Formula & Space group & System & Functional & ⁶⁷Zn electric quadrupole coupling e²qQ/h [MHz] & EFG asymmetry parameter η & Voronoi spin population of the atom [electrons] & s-projected spin magnetization within the atom's PAW sphere [electrons] & N_d↑ − N_d↓ in the atom's PAW sphere [electrons] \\
\hline
wurtzite ZnO & P63mc & Cu on Zn's site next to a vacancy of Zn, charge -1, spin 1, about Cs symmetry, nucleus: Zn with 4 O at 1.95 to 2.02 Å, 3.26 Å from the atom with the most spin, mean of 2 alike & HSE & 10.0 & 0.06 & 0.003 & -0.001 & 0.004 \\